DFT results

| crystal | symmetry | theory | volume per atom [A^3/atom] |
|---|---|---|---|
| K₂Cu₂TiSe₄ | C222, #21 | PBEsol | 23.7 |